Calculated properties

According to vdW-DF2, Mg5Y (Cmmm) has a density of states within about 0.4 eV of the Fermi level of 0.629 states/eV per atom.